BaScSi (P4/nmm) | r²SCAN+rVV10 | largest atomic moment 0.30 μB | magnetisation 0.10 T | size of the spin polarisation at Fermi level 14 % | lead of parallel spins over the best other order 15 meV per magnetic atom
monoclinic ZrMoRu2P2 (P2_1/m, #11) | r²SCAN (remark: the magnetic order is undecided) | largest atomic moment 0.35 μB | magnetisation 0.05 T | size of the spin polarisation at Fermi level 37 % | lead of parallel spins over the best other order 2 meV per magnetic atom